DFT results

- SrCuAs in P4/nmm: DFT-PBEsol shear modulus (VRH average) 34.36 GPa, Young's modulus E in the Hill approximation 85.81 GPa, elastic stiffness coefficient c11 108.9 GPa, elastic stiffness coefficient c12 28.51 GPa, elastic stiffness coefficient c13 39.15 GPa, elastic stiffness coefficient c33 82.49 GPa
- Sb4Sc5Te in Immm: MACE-MPA-0 (machine-learned potential) shear modulus (VRH average) 41.40 GPa, Young's modulus E in the Hill approximation 102.2 GPa, Voigt-Reuss-Hill Poisson ratio ν_VRH 0.234, longitudinal wave velocity of the polycrystalline aggregate 4.684 km/s, polycrystalline transverse sound velocity 2.760 km/s, elastic-constant Debye temperature TD 308.8 K